At the HSE06 level, Ge₄SPoTe₂ (Fmm2) shows a theoretical energy band gap of 0.46 eV. According to GW (G₀W₀@r2SCAN), LaScAl₂O₆ (P-3m1) (+1% strain applied along the [11-20] axis) has a theoretical energy band gap of 5.38 eV. According to SOGGA11, CrFe₅Pt (R3m) has a theoretical energy band gap of 0.00 eV. According to BEEF-vdW, Hf₂S₂SeTe (Cm) (Cm ordered phase, 30% dissimilar pairs) (remark: doubtful: the gap is so narrow that the bands may be crossed or inverted) has a theoretical energy band gap of 0.10 eV. According to rev-vdW-DF2, NbW₃S₃Se₅ (P3m1) (at 3 GPa) has a theoretical energy band gap of 0.00 eV. According to PBE0, MgHgZn₂Te₄ (Aem2) has a theoretical energy band gap of 2.31 eV. According to LDA, manganese triiodide (MnI₃) (P6₃/mcm) (spin spiral, turn angle 90°) has a theoretical energy band gap of 0.00 eV. According to PBEsol, W4IrPt3 (Fmm2) (+0.8% uniaxial strain along [010]) has a theoretical energy band gap of 0.00 eV. In the lab, unstrained NbSe2 (P63/mmc) shows a band gap of 0 eV (a metal, no gap). At the BEEF-vdW level, NbSe2 (P63mc) (+1% uniaxial strain along [11-20], other dimensions held) shows a theoretical energy band gap of 0.00 eV. At the HSE06 level, In₂Al₆Sb₅As₃ (P3m1) (-1% equibiaxial strain in (0001)) shows a theoretical energy band gap of 0.39 eV. At the LDA level, Ti₃Ir₂NiIn₂Si (Amm2) shows a theoretical energy band gap of 0.00 eV. According to PBEsol, SrZrSb (I4/mmm) (+1.2% equibiaxial strain in (001)) has a theoretical energy band gap of 0.00 eV. Experimentally, MgSe (F-43m) has a band gap of 4.05 eV (zinc blende, 300 K). According to HSE06, zinc-blende magnesium selenide (F-43m) has a theoretical energy band gap of 3.65 eV. At the r²SCAN level, BaPt₂B₂ (I4/mmm) shows a theoretical energy band gap of 0.00 eV. At the HSE06 level, GaAl₃P₂Sb₂ (Cm) (+3% (001) biaxial strain, out-of-plane dimension fixed) shows a theoretical energy band gap of 0.75 eV. At the WC level, SbGaO₃ (R3m) shows a theoretical energy band gap of 2.41 eV. According to rev-vdW-DF2, CuSnZn₂O₄ (Imm2) (at 8 GPa) has a theoretical energy band gap of 0.00 eV. At the HSE06 level, CaIn₂SiO₆ (Cc) (-2.4% equibiaxial strain in (001)) shows a theoretical energy band gap of 3.91 eV. At the r2SCAN+D3(BJ) level, C₁₀H₂₄Cu₂N₄O₈ (P-1) (at 4 GPa) (remark: not the ground state; doubtful: two programs disagree under rVV10) shows a theoretical energy band gap of 1.19 eV. At the PBEsol+SOC level, RhCu₁₁ (C2/m) shows a theoretical energy band gap of 0.00 eV. At the HSE12 level, AuNbS₃ (P2₁/m) shows a theoretical energy band gap of 0.76 eV. At the HSE06+D3 level, CdClI (P21/m) (+3.6% uniaxial strain along [001], other dimensions held) shows a theoretical energy band gap of 3.31 eV. According to PBEsol, MnFeNi6 (P4/mmm) (at 4 GPa) has a theoretical energy band gap of 0.00 eV. According to HSE06, MnSn₂TaO₈ (Cmmm) (remark: doubtful) has a theoretical energy band gap of 1.73 eV.